| Compound | Space group | System | Theory | Remark | Result |
|---|---|---|---|---|---|
| Sr2Zn2As3 | C2/m | holes | r2SCAN+SOC | The undoped crystal's own electrons and holes change the coefficient by 10 μV/K or more up to 10¹⁹ per cm³ at 600 K and up to 10¹⁹ at 900 K, and the second set's often at heavier doping and lower temperature too. Those values hang on the gap, and on giving electrons and holes the same relaxation time. r2SCAN usually makes a gap too narrow. HSE06 gives these bands a gap of 0.65 eV | maximum power factor divided by relaxation time at 300 K 7.9 ×10¹⁰ W/(m K² s); maximum power factor divided by relaxation time at 600 K 14 ×10¹⁰ W/(m K² s); maximum power factor divided by relaxation time at 900 K 19 ×10¹⁰ W/(m K² s) |
| Ga2SeS2 | Imm2, #44 | free holes | r2SCAN+SOC | The undoped crystal's own electrons and holes change the coefficient by 10 μV/K or more up to 10¹⁸ per cm³ at 900 K, and the second set's often at heavier doping and lower temperature too. Those values hang on the gap, and on giving electrons and holes the same relaxation time. r2SCAN usually makes a gap too narrow. HSE06 gives these bands a gap of 1.66 eV | maximum power factor divided by relaxation time at 300 K 11 ×10¹⁰ W/(m K² s); maximum power factor divided by relaxation time at 600 K 32 ×10¹⁰ W/(m K² s); maximum power factor divided by relaxation time at 900 K 47 ×10¹⁰ W/(m K² s) |
| Sr2Cu2S3 | C2/m, #12 | free holes | HSE06+SOC | - | maximum power factor divided by relaxation time at 300 K 15 ×10¹⁰ W/(m K² s); maximum power factor divided by relaxation time at 600 K 36 ×10¹⁰ W/(m K² s); maximum power factor divided by relaxation time at 900 K 52 ×10¹⁰ W/(m K² s) |
| MgSb2Te4 | R-3m, #166 | free holes | HSE06+SOC | - | (S²σ/τ)_max at T = 300 K subject to abs(S) ≥ 100 μV/K 2.7 ×10¹⁰ W/(m K² s) |